First-principles data

At the r²SCAN+rVV10 level, CoPt₂NiSi₂ (No. 160) ((0001)-plane biaxial strain: -0.75%) shows a DOS near EF (about ±0.2 eV) of 0.316 states/eV per atom, a total energy per atom referenced to zero strain of 1.276 meV atom⁻¹ and an average in-plane stress (tensile positive) of -1.994 GPa.

At the DFT-r2SCAN level, FeGaSn (No. 216) (remark: not the ground state; doubtful) shows a DOS near EF (about ±0.2 eV) of 0.944 states/eV per atom and a Fermi-surface average of vF of 3.998 10⁵ m/s.